NbLaBa2O6 (space group I4/m) (-1.6% uniaxial strain along [100]) was studied in r²SCAN, where its lowest zone-centre optic mode frequency (negative when imaginary) equals -48.92 cm⁻¹.
Au2RhLu (space group P4/mmm) was studied in PET-OMat-S (machine-learned potential), where its lowest zone-centre optic mode frequency (negative when imaginary) equals 92.49 cm⁻¹.
Within r²SCAN, ZnTe (zinc telluride) (space group P6422) (+4.5% shear strain between [0001] and [1-100]) is found to have a lowest zone-centre optic mode frequency (negative when imaginary) of 51.45 cm⁻¹.
Sr2AlTaO6 (strontium aluminum tantalate) (space group R-3) (on the lattice of Ca2AlTaO6) was studied in r²SCAN, where its lowest zone-centre optic mode frequency (negative when imaginary) equals 39.96 cm⁻¹, its mean high-frequency relative permittivity equals 4.038, its n_∞ (orientational average) equals 2.010 and its birefringence n_∥ − n_⊥ relative to the optic axis equals -0.005.